{"formula": "B2 AuLu", "sg": "No. 221", "xc": "PBE", "energy of formation [eV/atom]": -0.9}
{"formula": "Cs2CaBr4", "sg": "I4/mmm", "xc": "r2SCAN+rVV10", "energy of formation [eV/atom]": -2.2}
{"formula": "TiMn2Fe4Al4Si2", "sg": "Immm", "xc": "r²SCAN", "energy of formation [eV/atom]": -0.3}
{"formula": "MgI2 (magnesium diiodide)", "sg": "No. 64", "experiment": "MgI2 (P-3m1): formation enthalpy = -84.8 kcal/mol", "xc": "r2SCAN+rVV10", "energy of formation [eV/atom]": -1.2}
{"formula": "RbLu(SO4)2", "sg": "P-3m1", "xc": "r²SCAN", "energy of formation [eV/atom]": -2.2}
{"formula": "vanadium cobalt boride VCoB", "sg": "No. 62", "xc": "r²SCAN", "energy of formation [eV/atom]": -0.5}
{"formula": "rubidium nickel selenide Rb2Ni3Se4", "sg": "No. 70", "xc": "r2SCAN+rVV10", "energy of formation [eV/atom]": -0.7}
{"formula": "BaRaOSe", "sg": "No. 129", "xc": "r²SCAN", "energy of formation [eV/atom]": -2.5}